Computed values

Task: estimate the r2SCAN+rVV10 result for OH-terminated a-SiO2 (rearranged) after substitution of F for 0.7 OH per nm² (1.45 nm² cell) (remark: one patch of a glass that a learned potential made).
Answer: mean QTAIM (Bader) atomic charge of added F bonded to 1 Si -0.86 e and d(F-Si), mean for added F bonded to 1 Si 1.568 Å

Q: What does r2SCAN+rVV10 give for F-covered TiN(100) at a coverage of 2.8 F atoms/nm², starting from the clean surface (0.71 nm² cell)?
A: The mean QTAIM (Bader) atomic charge of added F bonded to 1 Ti is -0.67 e and the d(F-Ti), mean for added F bonded to 1 Ti is 1.794 Å.

Task: estimate the r2SCAN+rVV10 result for HF/m-HfO2(-111) at a coverage of 10.7 HF per nm², starting from the clean surface (1.31 nm² cell) (remark: a rebuilt layer, which a real surface needn't reach).
Answer: mean QTAIM (Bader) atomic charge of added H bonded to 1 O 0.65 e and d(H-O), mean for added H bonded to 1 O 0.985 Å

Q: What does r2SCAN+rVV10 give for initially bare (10-10)-oriented AlN after a surface uptake of 3.2 × 10¹⁴ HF/cm² (0.93 nm² cell)?
A: The mean QTAIM (Bader) atomic charge of added H bonded to 1 N is 0.40 e and the d(H-N), mean for added H bonded to 1 N is 1.024 Å.